DFT results

Q: What does DFT-r2SCAN give for Ca5Au (Pnma)?
A: The free-carrier plasma frequency is 2.29 eV, the rms electron group velocity at E_F is 2.74 ×10⁵ m/s, the bulk resistivity × electron mean free path is 27.9 ×10⁻¹⁶ Ω m², the minimum plasma frequency is 2.18 eV, the ħω_p (max) is 2.37 eV and the product of bulk resistivity and mean free path (ρ_0λ) along the optimal axis is 25.3 ×10⁻¹⁶ Ω m².

Task: estimate the DFT-r2SCAN result for LaYNi2P2 (P-3m1).
Answer: free-carrier plasma frequency 3.29 eV, rms electron group velocity at E_F 4.07 ×10⁵ m/s, bulk resistivity × electron mean free path 19.2 ×10⁻¹⁶ Ω m², minimum plasma frequency 1.85 eV, ħω_p (max) 3.81 eV and product of bulk resistivity and mean free path (ρ_0λ) along the optimal axis 14.7 ×10⁻¹⁶ Ω m²

Task: estimate the DFT-r2SCAN result for YCoAg (Cmcm).
Answer: free-carrier plasma frequency 2.62 eV, rms electron group velocity at E_F 2.91 ×10⁵ m/s, bulk resistivity × electron mean free path 22.6 ×10⁻¹⁶ Ω m², minimum plasma frequency 2.51 eV, ħω_p (max) 2.78 eV and product of bulk resistivity and mean free path (ρ_0λ) along the optimal axis 20.9 ×10⁻¹⁶ Ω m²

Q: What does DFT-r2SCAN give for Y8P3Se4S (R-3m)?
A: The free-carrier plasma frequency is 3.84 eV, the rms electron group velocity at E_F is 6.33 ×10⁵ m/s, the bulk resistivity × electron mean free path is 22.6 ×10⁻¹⁶ Ω m², the minimum plasma frequency is 3.23 eV, the ħω_p (max) is 4.11 eV and the product of bulk resistivity and mean free path (ρ_0λ) along the optimal axis is 20.0 ×10⁻¹⁶ Ω m².

Task: estimate the r2SCAN+rVV10 result for InBi (indium bismuthide) (P4/nmm).
Answer: free-carrier plasma frequency 3.52 eV, rms electron group velocity at E_F 7.76 ×10⁵ m/s, bulk resistivity × electron mean free path 32.8 ×10⁻¹⁶ Ω m², minimum plasma frequency 2.87 eV, ħω_p (max) 3.80 eV and product of bulk resistivity and mean free path (ρ_0λ) along the optimal axis 29.6 ×10⁻¹⁶ Ω m²

Task: estimate the DFT-r2SCAN result for MnNi2Pt3 (Cmmm).
Answer: free-carrier plasma frequency 4.25 eV, rms electron group velocity at E_F 3.62 ×10⁵ m/s, bulk resistivity × electron mean free path 12.7 ×10⁻¹⁶ Ω m², minimum plasma frequency 3.58 eV, ħω_p (max) 4.73 eV and product of bulk resistivity and mean free path (ρ_0λ) along the optimal axis 10.4 ×10⁻¹⁶ Ω m²

Q: What does DFT-r2SCAN give for La3Ir4Ga2 (C2/m)?
A: The free-carrier plasma frequency is 3.29 eV, the rms electron group velocity at E_F is 3.92 ×10⁵ m/s, the bulk resistivity × electron mean free path is 19.1 ×10⁻¹⁶ Ω m², the minimum plasma frequency is 2.22 eV, the ħω_p (max) is 4.10 eV and the product of bulk resistivity and mean free path (ρ_0λ) along the optimal axis is 13.7 ×10⁻¹⁶ Ω m².

Q: What does DFT-r2SCAN give for D022-MgAl3?
A: The free-carrier plasma frequency is 9.96 eV, the rms electron group velocity at E_F is 13.4 ×10⁵ m/s, the bulk resistivity × electron mean free path is 6.84 ×10⁻¹⁶ Ω m², the minimum plasma frequency is 9.88 eV, the ħω_p (max) is 10.12 eV and the product of bulk resistivity and mean free path (ρ_0λ) along the optimal axis is 6.81 ×10⁻¹⁶ Ω m².

Q: What does DFT-r2SCAN give for La2CoRu (P2_1/m)?
A: The free-carrier plasma frequency is 1.81 eV, the rms electron group velocity at E_F is 2.11 ×10⁵ m/s, the bulk resistivity × electron mean free path is 36.3 ×10⁻¹⁶ Ω m², the minimum plasma frequency is 1.27 eV, the ħω_p (max) is 2.22 eV and the product of bulk resistivity and mean free path (ρ_0λ) along the optimal axis is 25.1 ×10⁻¹⁶ Ω m².

Task: estimate the r2SCAN+rVV10 result for Sr2SnTeSe5 (Cmc2_1).
Answer: free-carrier plasma frequency 2.91 eV, rms electron group velocity at E_F 9.12 ×10⁵ m/s, bulk resistivity × electron mean free path 53.5 ×10⁻¹⁶ Ω m², minimum plasma frequency 0.29 eV, ħω_p (max) 5.02 eV and product of bulk resistivity and mean free path (ρ_0λ) along the optimal axis 18.1 ×10⁻¹⁶ Ω m²

Q: What does DFT-r2SCAN give for La2MgAl (P4/mmm)?
A: The free-carrier plasma frequency is 2.76 eV, the rms electron group velocity at E_F is 3.05 ×10⁵ m/s, the bulk resistivity × electron mean free path is 23.0 ×10⁻¹⁶ Ω m², the minimum plasma frequency is 2.46 eV, the ħω_p (max) is 3.27 eV and the product of bulk resistivity and mean free path (ρ_0λ) along the optimal axis is 17.3 ×10⁻¹⁶ Ω m².

Task: estimate the r2SCAN+U result for Np2O4F (C2/m).
Answer: free-carrier plasma frequency 1.87 eV, rms electron group velocity at E_F 3.55 ×10⁵ m/s, bulk resistivity × electron mean free path 50.0 ×10⁻¹⁶ Ω m², minimum plasma frequency 0.00 eV, ħω_p (max) 3.22 eV and product of bulk resistivity and mean free path (ρ_0λ) along the optimal axis 16.8 ×10⁻¹⁶ Ω m²

Task: estimate the r2SCAN+rVV10 result for Mg2GeBi (R3m).
Answer: free-carrier plasma frequency 4.45 eV, rms electron group velocity at E_F 8.43 ×10⁵ m/s, bulk resistivity × electron mean free path 21.4 ×10⁻¹⁶ Ω m², minimum plasma frequency 4.04 eV, ħω_p (max) 4.64 eV and product of bulk resistivity and mean free path (ρ_0λ) along the optimal axis 20.2 ×10⁻¹⁶ Ω m²

Q: What does DFT-r2SCAN give for Y4RuBi (C2/c)?
A: The free-carrier plasma frequency is 1.73 eV, the rms electron group velocity at E_F is 2.06 ×10⁵ m/s, the bulk resistivity × electron mean free path is 36.7 ×10⁻¹⁶ Ω m², the minimum plasma frequency is 1.11 eV, the ħω_p (max) is 2.23 eV and the product of bulk resistivity and mean free path (ρ_0λ) along the optimal axis is 23.2 ×10⁻¹⁶ Ω m².

Task: estimate the DFT-r2SCAN result for Ni8Pt2Si (C2/m).
Answer: free-carrier plasma frequency 4.30 eV, rms electron group velocity at E_F 2.95 ×10⁵ m/s, bulk resistivity × electron mean free path 10.5 ×10⁻¹⁶ Ω m², minimum plasma frequency 3.98 eV, ħω_p (max) 4.49 eV and product of bulk resistivity and mean free path (ρ_0λ) along the optimal axis 8.83 ×10⁻¹⁶ Ω m²

Q: What does DFT-r2SCAN give for TiTa2Au (P4mm)?
A: The free-carrier plasma frequency is 4.71 eV, the rms electron group velocity at E_F is 4.04 ×10⁵ m/s, the bulk resistivity × electron mean free path is 9.50 ×10⁻¹⁶ Ω m², the minimum plasma frequency is 3.99 eV, the ħω_p (max) is 5.04 eV and the product of bulk resistivity and mean free path (ρ_0λ) along the optimal axis is 8.48 ×10⁻¹⁶ Ω m².

Q: What does DFT-r2SCAN give for CaPtZn2Ge (Imm2)?
A: The free-carrier plasma frequency is 5.61 eV, the rms electron group velocity at E_F is 7.17 ×10⁵ m/s, the bulk resistivity × electron mean free path is 11.5 ×10⁻¹⁶ Ω m², the minimum plasma frequency is 5.39 eV, the ħω_p (max) is 5.98 eV and the product of bulk resistivity and mean free path (ρ_0λ) along the optimal axis is 9.89 ×10⁻¹⁶ Ω m².

Task: estimate the DFT-r2SCAN result for CaNi2Al3 (P6/mmm).
Answer: free-carrier plasma frequency 4.97 eV, rms electron group velocity at E_F 4.83 ×10⁵ m/s, bulk resistivity × electron mean free path 11.5 ×10⁻¹⁶ Ω m², minimum plasma frequency 4.62 eV, ħω_p (max) 5.61 eV and product of bulk resistivity and mean free path (ρ_0λ) along the optimal axis 10.3 ×10⁻¹⁶ Ω m²

Task: estimate the DFT-r2SCAN result for La2NiIrZn4 (Amm2).
Answer: free-carrier plasma frequency 3.86 eV, rms electron group velocity at E_F 4.90 ×10⁵ m/s, bulk resistivity × electron mean free path 17.2 ×10⁻¹⁶ Ω m², minimum plasma frequency 2.90 eV, ħω_p (max) 4.74 eV and product of bulk resistivity and mean free path (ρ_0λ) along the optimal axis 11.4 ×10⁻¹⁶ Ω m²

Task: estimate the DFT-r2SCAN result for LaYIrGa (Amm2).
Answer: free-carrier plasma frequency 3.62 eV, rms electron group velocity at E_F 4.06 ×10⁵ m/s, bulk resistivity × electron mean free path 16.9 ×10⁻¹⁶ Ω m², minimum plasma frequency 2.47 eV, ħω_p (max) 4.52 eV and product of bulk resistivity and mean free path (ρ_0λ) along the optimal axis 11.5 ×10⁻¹⁶ Ω m²

Task: estimate the DFT-r2SCAN result for Y2Fe2Ni15 (R-3m).
Answer: free-carrier plasma frequency 3.22 eV, rms electron group velocity at E_F 2.26 ×10⁵ m/s, bulk resistivity × electron mean free path 15.0 ×10⁻¹⁶ Ω m², minimum plasma frequency 3.19 eV, ħω_p (max) 3.30 eV and product of bulk resistivity and mean free path (ρ_0λ) along the optimal axis 12.7 ×10⁻¹⁶ Ω m²

Q: What does r2SCAN+rVV10 give for Sc4AsTe4 (C2/m)?
A: The free-carrier plasma frequency is 2.59 eV, the rms electron group velocity at E_F is 4.72 ×10⁵ m/s, the bulk resistivity × electron mean free path is 35.8 ×10⁻¹⁶ Ω m², the minimum plasma frequency is 2.10 eV, the ħω_p (max) is 3.12 eV and the product of bulk resistivity and mean free path (ρ_0λ) along the optimal axis is 26.2 ×10⁻¹⁶ Ω m².

Q: What does DFT-r2SCAN give for Sc2ZrZn9 (R-3m)?
A: The free-carrier plasma frequency is 3.23 eV, the rms electron group velocity at E_F is 3.52 ×10⁵ m/s, the bulk resistivity × electron mean free path is 18.0 ×10⁻¹⁶ Ω m², the minimum plasma frequency is 3.15 eV, the ħω_p (max) is 3.40 eV and the product of bulk resistivity and mean free path (ρ_0λ) along the optimal axis is 17.8 ×10⁻¹⁶ Ω m².

Q: What does DFT-r2SCAN give for Mn5Co6Ru (Cmmm)?
A: The free-carrier plasma frequency is 3.28 eV, the rms electron group velocity at E_F is 2.63 ×10⁵ m/s, the bulk resistivity × electron mean free path is 13.6 ×10⁻¹⁶ Ω m², the minimum plasma frequency is 3.17 eV, the ħω_p (max) is 3.44 eV and the product of bulk resistivity and mean free path (ρ_0λ) along the optimal axis is 12.2 ×10⁻¹⁶ Ω m².

Task: estimate the DFT-r2SCAN result for BaSr3Pt8 (R3m).
Answer: free-carrier plasma frequency 3.89 eV, rms electron group velocity at E_F 4.52 ×10⁵ m/s, bulk resistivity × electron mean free path 15.9 ×10⁻¹⁶ Ω m², minimum plasma frequency 3.82 eV, ħω_p (max) 4.02 eV and product of bulk resistivity and mean free path (ρ_0λ) along the optimal axis 14.5 ×10⁻¹⁶ Ω m²

Q: What does DFT-r2SCAN give for β-Au7Ga2?
A: The free-carrier plasma frequency is 5.10 eV, the rms electron group velocity at E_F is 8.23 ×10⁵ m/s, the bulk resistivity × electron mean free path is 16.3 ×10⁻¹⁶ Ω m², the minimum plasma frequency is 4.45 eV, the ħω_p (max) is 5.39 eV and the product of bulk resistivity and mean free path (ρ_0λ) along the optimal axis is 14.9 ×10⁻¹⁶ Ω m².

Q: What does DFT-r2SCAN give for Th2BeSiC (P2_1/m)?
A: The free-carrier plasma frequency is 2.33 eV, the rms electron group velocity at E_F is 3.52 ×10⁵ m/s, the bulk resistivity × electron mean free path is 33.8 ×10⁻¹⁶ Ω m², the minimum plasma frequency is 2.27 eV, the ħω_p (max) is 2.40 eV and the product of bulk resistivity and mean free path (ρ_0λ) along the optimal axis is 31.1 ×10⁻¹⁶ Ω m².

Task: estimate the DFT-r2SCAN result for Sr2Al7 (P-3m1).
Answer: free-carrier plasma frequency 4.14 eV, rms electron group velocity at E_F 5.91 ×10⁵ m/s, bulk resistivity × electron mean free path 18.2 ×10⁻¹⁶ Ω m², minimum plasma frequency 2.82 eV, ħω_p (max) 4.67 eV and product of bulk resistivity and mean free path (ρ_0λ) along the optimal axis 14.6 ×10⁻¹⁶ Ω m²

Q: What does DFT-r2SCAN give for SrPt2Ga (R-3m)?
A: The free-carrier plasma frequency is 4.18 eV, the rms electron group velocity at E_F is 5.73 ×10⁵ m/s, the bulk resistivity × electron mean free path is 17.7 ×10⁻¹⁶ Ω m², the minimum plasma frequency is 3.14 eV, the ħω_p (max) is 5.72 eV and the product of bulk resistivity and mean free path (ρ_0λ) along the optimal axis is 10.1 ×10⁻¹⁶ Ω m².

Task: estimate the r2SCAN+rVV10 result for Sn3TeSe8 (R-3m).
Answer: free-carrier plasma frequency 0.37 eV, rms electron group velocity at E_F 1.96 ×10⁵ m/s, bulk resistivity × electron mean free path 771 ×10⁻¹⁶ Ω m², minimum plasma frequency 0.31 eV, ħω_p (max) 0.40 eV and product of bulk resistivity and mean free path (ρ_0λ) along the optimal axis 668 ×10⁻¹⁶ Ω m²

Task: estimate the DFT-r2SCAN result for Hf3Zr3Sn2 (Pmmm).
Answer: free-carrier plasma frequency 3.50 eV, rms electron group velocity at E_F 3.52 ×10⁵ m/s, bulk resistivity × electron mean free path 15.3 ×10⁻¹⁶ Ω m², minimum plasma frequency 3.40 eV, ħω_p (max) 3.61 eV and product of bulk resistivity and mean free path (ρ_0λ) along the optimal axis 14.6 ×10⁻¹⁶ Ω m²

Task: estimate the DFT-r2SCAN result for ZrAgInSn (Pmmm).
Answer: free-carrier plasma frequency 5.00 eV, rms electron group velocity at E_F 7.56 ×10⁵ m/s, bulk resistivity × electron mean free path 16.1 ×10⁻¹⁶ Ω m², minimum plasma frequency 4.50 eV, ħω_p (max) 5.79 eV and product of bulk resistivity and mean free path (ρ_0λ) along the optimal axis 12.8 ×10⁻¹⁶ Ω m²